First-principles data

| Compound | Symmetry | System | Functional | Remark | Result |
|---|---|---|---|---|---|
| In5Se | C2/m | - | r2SCAN+rVV10 | - | ΔH_f -0.16 eV atom⁻¹ |
| G-phase Hf6Ni16Si7 | - | - | r2SCAN meta-GGA | - | K_0 215 GPa |
| Cd1 Hg3 Te4 | P-43m | interstitial Ni (Ni_i) | r2SCAN+rVV10 | - | binding energy (BE) of one additional Ni atom -1.34 eV; volume change on inserting one Ni atom 3.8 Å³; ΔM_tot of the cell on adding one Ni atom 0.00 μ_B |
| CsRbSn2O3 | R-3m | - | HSE06+D3 | - | calculated min. direct gap 1.60 eV; calculated band gap in the presence of spin-orbit coupling 1.51 eV; ρ 5.08 g/cm^3; E_compound − E_competing phases 8 meV atom⁻¹ |
| Cd1 Mg1 Se4 Zn2 | I-4 | - | r2SCAN+rVV10 | - | effective hole mass m_h* along the direction of smallest mass 0.81 m0; largest principal effective mass of holes 0.84 m0; energy separation between the VBM and the opposite-spin valence band edge 0.00 eV; vertical energy spacing from the valence band edge to the next band below 0.00 eV |
| Ga1 O3 Si1 | C2/c | - | r2SCAN+rVV10, averaged at 300 K | - | avg. m_h* 3.48 m0 |
| Hf15 N8 Pd1 | Imm2 | dilute Pd solute | r2SCAN meta-GGA | - | enthalpy of solution of the dopant 2.45 eV; enthalpy of solution of the dopant at saturation 3.98 eV; dopant relaxation volume -1.3 Å³; dopant–vacancy binding energy 1.11 eV |
| Cd1 Cs1 Er1 Te3 | Cmcm | - | HSE06+D3 | 4f levels left out | calculated E_g 2.06 eV |